Calculated properties

single Cl adatom on bare CoSi2(111), ending in a Si-Co-Si trilayer
functional: r2SCAN+rVV10
shortest interatomic distance to Co at the top of the lowest hopping barrier: 2.29 angstrom
perpendicular height at the transition state for the most favourable hop, referenced to the clean surface's highest atom: 1.68 angstrom
net Bader charge at the saddle point of the lowest-energy hopping path: -0.54 e
absolute value of the Hirshfeld-projected spin moment on the adatom, easiest-hop TS: 0.00 μB